We ran r2SCAN ΔSCF on r2SCAN+rVV10 geometries on a surface Ga atom (bonded to 3 O, and to Cl of the adsorbate; 0.1 Å below the adsorbate-free surface's top heavy atom; one of 4 alike) beside reacted SiCl4 (split into Cl2Si (on O) and 2 × Cl (on Ga)) on bare (010)-oriented β-Ga2O3 surface (coverage = 0.73/nm2) (remark: its lab check passed, but had no case like this; the surface is metastable, as it has a lower form; its calibration, in a metal, may not carry over; other products may be lower) and found that its BE(Ga 2p3/2) relative to E_vac of the surface prior to adsorption (single-line experimental calibration) is 1123.52 eV.